First-principles data

monoclinic HfO2 (P21/c), Ca on Hf's site next to Nb on Hf's site, charge 0, spin 1/2, about C1 symmetry, nucleus: O with 3 Hf at 2.04 to 2.16 Å, 2.61 Å from the atom with the most spin by HSE (remark: this charge is never the stable one) → isotropic part of the ¹⁷O hyperfine tensor -15.8 MHz, A_dip(¹⁷O) (A∥ = A_iso + 2A_dip) -15.3 MHz, CQ(¹⁷O) -1.57 MHz, quadrupole asymmetry parameter 0.51, Voronoi spin population of the atom 0.088 electrons, s-orbital spin population in the atom's PAW sphere 0.003 electrons
Si(110), with one H on each top Si atom, etch step (*Si)(*SiH)2SiH + H2O(g) + H2O(g) → (*SiH)2SiH(OH) + *SiH + H2O(g) (H2O breaking the Si-Si back bond, with a second H2O as the proton's relay), 1.25 nm² cell by HSE06-D3(BJ)//r2SCAN+rVV10 (remark: not checked against measurements) → energy of co-adsorption of both molecules prior to reaction (exothermic negative) -0.49 eV, reaction energy ΔEr (free reactants → free products) -0.02 eV, ΔE_rxn (separated reactants → separated products, best site found) -0.10 eV, reaction energy from separated reactants to adsorbed products -0.37 eV, desorption energy of the gas-phase product 0.35 eV
zincblende boron arsenide, complex of the hydrogen interstitial and silicon substituting for arsenic, in its lowest form at each charge by HSE (remark: not checked against measurements) → relaxation volume in charge state 0 4.4 Å^3, lowest (most negative or least positive) strain derivative of the formation energy among defect orientations, (001) biaxial tension, q = 0 -66 meV/%, maximum dE_f/dε over defect orientations for biaxial tensile strain in the (001) plane, charge state 0 -52 meV/%, lowest slope of formation energy vs. tensile strain among defect orientations, uniaxial stress along [110], charge 0 -58 meV/%, strain sensitivity of the defect formation energy under [110] uniaxial tensile stress, signed maximum over orientations (q = 0) -7 meV/%
octafluorocyclobutane adsorbed on chlorinated rutile TiO2(110), with 2.6 terminal Cl and 2.6 bridging Cl per nm², coverage 0.87 per nm², intact by HSE06-D3//r2SCAN+rVV10 (remark: not checked against measurements; depends on the slab's thickness) → binding energy to the surface (negative if bound) -0.53 eV
α-aluminum oxide, complex of zinc substituting for aluminum and gallium substituting for aluminum, charge -1, atom: O with 2 Al at 1.80 to 1.88 Å, 1 Zn at 1.94 Å and 1 Ga at 2.00 Å, 1.9 Å from the defect by r2SCAN ΔSCF (remark: such values missed their lab check) → O 1s BE shift vs. pristine crystal -0.88 eV, initial-state term of ΔEB(O 1s) (defective minus perfect crystal) -0.64 eV, screening contribution to the O 1s binding-energy shift with respect to the pristine crystal -0.24 eV
tetragonal ZrSiO4 (zirconium silicate) (I4_1/amd), complex of phosphorus substituting for silicon and fluorine substituting for oxygen, charge -1, spin 1/2, about C1 symmetry, nucleus: Zr with 1 F at 2.10 Å and 7 O at 2.17 to 2.33 Å, 3.47 Å from the atom with the most spin by r2SCAN on HSE06 geometries (remark: hardly checked against measurements for such a metal; this charge is never the stable one; the orbital term is left out, and may be large; the isotropic part lacks core polarization; in a test radical the isotropic part was over 25% off the all-electron value) → b(⁹¹Zr) (axial hf coupling, A∥ = a + 2b) -8.39 MHz
hafnon (hafnium silicate), complex of a missing oxygen atom and titanium substituting for hafnium, charge +1, spin 1/2, about Cs symmetry, nucleus: O with 1 Si at 1.62 Å, 1 Ti at 2.07 Å and 1 Hf at 2.29 Å, 2.07 Å from the atom with the most spin, mean of 2 alike by PBEsol on HSE06 geometries → isotropic part of the ¹⁷O hyperfine tensor 5.52 MHz, A_dip(¹⁷O) (A∥ = A_iso + 2A_dip) -0.85 MHz, Voronoi spin population of the atom 0.007 electrons
near-interface N vacancy in SiO2/GaN(1-100), 3.3 Å into the GaN from interface 1, at a site bonded to 4 Ga, Fermi level at the VBM of GaN, against N2 molecules by HSE (remark: one site in one model; not checked against measurements) → E^f (q = +3) -0.67 eV, E^f (q = +2) -0.05 eV, E^f (q = +1) 0.49 eV, E^f (q = 0) 3.52 eV, E^f (q = -1) 6.57 eV
hcp Ru (11-24)[1-100] symmetric tilt grain boundary containing F, one solute atom per 0.65 nm² by GGA-PBEsol (remark: the same calculation in r2SCAN missed its lab check) → E_seg,min (from a bulk Ru substitutional site, negative if bound) -1.96 eV
defect complex of an oxygen vacancy and an added nitrogen atom near the a-HfO2/a-In2O3 heterointerface, 2.0 Å into the amorphous HfO2 from interface 1 by HISS (remark: one site in one model; a lower state of another sort isn't counted; a lower structure may be missing; the defect moves or rebonds away from this site; includes a wider rearrangement of the stack; not checked against measurements) → N binding energy with EF at midgap of a-In2O3 (free-atom reference, positive = bound) 4.68 eV
amorphous Ga-Zn oxide (Ga:Zn = 1:1), Ga atom (neighbours O at 1.82, 1.93 and 1.94 Å; H at 1.54 Å; nearest metal Zn at 3.09 Å; 1.54 Å from the defect) at an O vacancy holding one H (charge +1; as H on metal; the missing O was bonded to 2 Ga and 1 Zn; nearest metals Ga at 1.8 Å, Ga at 2.7 Å, Zn at 3.0 Å, Zn at 3.5 Å and Ga at 3.6 Å) by r²SCAN (remark: not checked against measurements; a learned potential made the glass; without the cell's charged background, about 0.2 eV higher per unit of positive charge; with the core hole its sign may differ) → initial-state Ga 1s core-level binding energy shift relative to the Ga average in the defect-free film 0.56 eV, defect-induced initial-state shift in the Ga 1s binding energy of the same atom 0.18 eV
hexagonal Re (rhenium) (P6_3/mmc), free-standing [0001] nanowire (d = 0.46 nm), 5 atoms per repeat, 300 K, current along the wire by RPBE on rescaled r2SCAN geometries (remark: not checked against measurements; the relaxation wasn't fully converged; very sensitive to the Fermi level) → ballistic conductance at -0.2 eV relative to the Fermi level 1.48 G₀, ballistic conductance at -0.1 eV relative to the Fermi level 0.766 G₀, ballistic conductance at +0.1 eV relative to the Fermi level 2.18 G₀, ballistic conductance at +0.2 eV relative to the Fermi level 3.21 G₀
the aqueous cleavage of the In-O bond of [In(OH)3-OSi(OH)3]⁻ (a cluster model of a silicate of In) by HF with H3O⁺, 3 further explicit waters, etchant at 1 mol/L, its parts already together, a path on which the metal first binds the new group by r2SCAN-D4/SMD//B3LYP-D4 (remark: this method missed its lab check; includes the metal's uptake of water; the metal may hold too few waters; forms with a further bridge, which can be much lower, were left out) → ΔG of the product complex vs. separated reactants (25 °C) -97.8 kJ mol⁻¹
amorphous In-Ga-Zn oxide (In:Ga:Zn = 3:1:1), O atom (bonded to 3 In and 1 Zn; 2.66 Å from the defect) at an O vacancy with one H 4.0 Å away (charge -1; as H on metal; the missing O was bonded to 2 In and 2 Zn; the metals nearest to the vacant site are Ga at 1.6 Å, In at 1.6 Å, Zn at 2.1 Å, Ga at 3.2 Å and Zn at 3.4 Å) by LAK on r2SCAN geometries (remark: such values missed their lab check; a learned potential made the glass; it may ionize in a larger cell; metals trap two of the electrons, and in HSE06 such forms are almost never as stable as charge +1) → C_Q (e²qQ/h) of ¹⁷O 2.99 MHz
gas-phase dissociative ionization e⁻ + SeMe(tBu) → Se(tBu) + CH3⁺ + 2 e⁻ by PBE0-D3(BJ)//ωB97X-D3(BJ) (remark: not checked against measurements) → thermodynamic threshold energy at 0 K 12.63 eV
hexagonal lanthana, complex of nitrogen substituting for oxygen and nitrogen substituting for oxygen, charge +1, spin 1/2, on the O site with 6 La at a mean 2.73 Å and the O site with 4 La at a mean 2.39 Å, about Cs symmetry, nucleus: La with 6 O at 2.33 to 2.86 Å and 2 N at 2.50 to 2.94 Å, 2.94 Å from the atom with the most spin by DD-PBE0 on HSE06 geometries (remark: this charge is never the stable one) → Voronoi spin population of the atom 0.039 electrons
the reactant complex of the gas-phase ligand exchange ReCl5 + Zn(C2H5)2 → Re(C2H5)Cl4 + Zn(C2H5)Cl, triplet by PW6B95-D3(BJ)//ωB97X-D3(BJ) (remark: not checked against measurements; strong spin-orbit coupling is left out) → H − H(separated reactants) at 298 K -28.0 kJ mol⁻¹
amorphous Ga-Zn oxide (Ga:Zn = 2:1), O atom (bonded to 2 Ga and 1 Zn; 2.70 Å from the defect) at interstitial H (charge -1; as a hydroxyl; nearest metals Ga at 2.4 Å, Zn at 2.6 Å, Zn at 2.7 Å, Zn at 3.1 Å and Ga at 3.2 Å) by r²SCAN (remark: not checked against measurements; a learned potential made the glass; metals trap two of the electrons; without the cell's charged background, about 0.2 eV higher per unit of positive charge; with the core hole its sign may differ) → initial-state O 1s core-level binding energy shift relative to the O average in the defect-free film 0.36 eV, defect-induced initial-state shift in the O 1s binding energy of the same atom 0.09 eV
InN(000-1):H, reaction GeH4(g) + H* → GeH3* + H2(g) (exchange with a surface group; the molecule's H atom bonds to the surface group's H atom, and the rest of the molecule stays on the surface) at a surface N atom, H on three top atoms in four, 1.30 nm² cell by rev-vdW-DF2//r2SCAN+rVV10 (remark: not checked against measurements; the saddle covers only part of the step) → activation energy from the adsorbed state 0.99 eV, relative energy of the transition state (zero = separated reactants) 0.73 eV, reverse activation barrier measured from the adsorbed final state 0.67 eV, overall activation energy, largest rise from any state to a later one, with desorption included 0.99 eV
reaction CN* → C* + N* on Sc/Si-terminated ScSi(010) (axes c < a < b) by RPBE//rev-vdW-DF2 → Ea from the adsorbed reactant 2.25 eV
SiO2 on polar 4H-SiC surfaces, C vacancy (charge +2; 3.8 Å into the 4H-SiC from the interface at the Si face (0001) of 4H-SiC; nearest its centre are Si at 2.0 Å, Si at 2.0 Å and Si at 2.0 Å) in a stack by PBEsol on HSE06 geometries (remark: atoms' shifts narrowly missed their lab check; one small model of the interface) → change in C 1s binding energy on introducing the defect (initial-state model, single atom, lower in value of 2 kinds of site 3.2 Å from the defect centre) 0.97 eV, initial-state C 1s core-electron binding energy shift (ΔCEBE) induced by the defect on one atom lying 3.2 Å from its centre, the higher in value of 2 classes at that radius 1.04 eV, change in initial-state Si 2p binding energy caused by the defect at one atom 3.6 Å from its centre 0.75 eV
equilibrium [Fe(C3H2O4)2(H2O)2]⁻ + C3H2O4²⁻ ⇌ [Fe(C3H2O4)3]³⁻ + 2 H2O in aqueous solution, ligand, in any protonation state: malonate by ωB97M-V/SMD//B3LYP-D4 with 12 explicit outer waters (remark: this method missed its lab check; the method's mean absolute error on like measurements is 2.5 log units) → log10 of the complex formation constant at 25 °C 0.6, ΔrG⦵(25 °C) -3.4 kJ mol⁻¹
NiAl (CsCl prototype), Σ3 (112)[1-10] symmetric tilt grain boundary, Mo on Ni site, one solute atom per 0.80 nm² by RPBE (remark: not checked against measurements) → solute segregation energy to the energetically preferred site from a substitutional site in bulk NiAl (negative if bound) -0.28 eV
B1 magnesium oxide, complex of a missing oxygen atom and gallium substituting for magnesium, charge 0, spin 1/2, about C4v symmetry, nucleus: Mg with 6 O at 2.03 to 2.12 Å, 4.25 Å from the atom with the most spin, mean of 4 alike by HSE (remark: the isotropic part lacks core polarization) → magnesium-25 hyperfine interaction along the principal axis of weakest coupling -2.47 MHz, intermediate-magnitude principal value of the ²⁵Mg hyperfine tensor -2.48 MHz, largest-magnitude principal value of the ²⁵Mg hyperfine tensor -3.09 MHz
reaction Co(acac)2* → Co(CH3C(O)CHC(CH2)O)(acac)* + H* on Co/Si-terminated CoSi(100) precovered with 14.1 Si per nm², 1.56 nm² cell, acac: acetylacetonate by harmonic transition-state theory on RPBE//rev-vdW-DF2 (remark: the surface itself rearranges; an adsorbed state may be short-lived; may be too fast, as any rise to the separated fragments isn't counted; the reactant is unbound in this method, so this means little) → log10(k1/s⁻¹), forward step, T = 200 °C 0.3, log10(k1/s⁻¹), forward step, T = 300 °C 2.4, log10(k1/s⁻¹), forward step, T = 400 °C 3.8
clean InP(110) slab, O atom (in OH; bonded to H, and to In of the surface) of the adsorbed product of the step H2O → OH* + H* (H2O dissociates at a bond to H), coverage 0.68 per nm² by HSE06 ΔSCF on r2SCAN+rVV10 geometries (remark: its lab check passed, but had no case like this; the product may have lower forms) → O 1s core-level binding energy (CLBE, from the surface's pre-adsorption vacuum level, aligned to one measured peak) 534.51 eV
2H-tungsten diselenide, complex of a missing selenium atom and nitrogen substituting for selenium, 2H polytype, at the measured lattice, charge +1, C3v symmetry, local vibrational mode: the highest of 2, 2-fold degenerate by r²SCAN → fraction of the mode's kinetic energy localized on the defect's N atom 0.96
monoclinic zirconium dioxide, tantalum substituting for zirconium, charge 0, spin 1/2, about C1 symmetry, nucleus: Ta with 7 O at 2.01 to 2.23 Å, part of the defect and with the most spin by DD-PBE0 on HSE06 geometries (remark: transition-metal guests' couplings missed their lab check; the orbital term is left out, and may be large; the isotropic part lacks core polarization) → A_dip(¹⁸¹Ta) (A∥ = A_iso + 2A_dip) 77.3 MHz
W (Pm-3n), Pt on W's site, the lowest of the inequivalent sites by r²SCAN (remark: not checked against measurements) → dissolution energy of Pt, referenced to bulk Pt -0.28 eV
4H-silicon carbide, mercury substituting for silicon, 4H polytype, charge 0, spin 1, on the hexagonal site of Si, about Cs symmetry, nucleus: C with 3 Si at 1.84 to 1.85 Å and 1 Hg at 2.21 Å, with the most spin by DD-PBE0 on HSE06 geometries → ¹³C isotropic hyperfine parameter a_iso 14.9 MHz, dipolar part of the ¹³C hyperfine interaction, (A∥ − A_iso)/2 18.2 MHz, Voronoi spin population of the atom 0.395 electrons
bare siloxane-terminated α-quartz SiO2(0001), reaction ZrCl4 → ZrCl3* + Cl* (dissociative adsorption), 1.44 nm² cell by r2SCAN+rVV10 (remark: another bond may react more easily; may be largely strain) → ZPVE correction to the reaction energy from separated reactants to the product -0.01 eV
initially clean Al(111) with 3.6 O atoms added per nm², recoil ejection of AlO from the surface, kick along the outward normal to the group AlO as a whole with ligands that it shared with its neighbours, which has 6 Al-Al, 1 Al-O and 2 O-Al bonds to the surface and whose Al lies 0.61 Å below the highest atom, 0.83 nm² cell at 0 K, one trajectory after a recoil of 12.33 eV by r2SCAN molecular dynamics → AlO displacement along the outward normal at t = 175.65 fs 6.51 Å